Calculated properties

Pb2OF2 (C2/m) by r²SCAN+rVV10 → mean first-shell distance ⟨R⟩ for the Pb site 2.307 Å
Tl2NiSi2O6 (Fdd2) by PBE+U → magnetic moment 0.2 μ_B/atom